Simulation summary

crystal, functional, remark, (0/-2) transition level SD over void-adjacent sites [eV], (0/-1) transition level SD over void-adjacent sites [eV], (-1/-2) transition level SD over void-adjacent sites [eV]
an interstitial O2 molecule in amorphous Ga-Zn oxide (Ga:Zn = 5:1), HISS, "a learned potential made the glass; not checked against measurements, and a related check on crystals missed", 0.13, 0.19, 0.15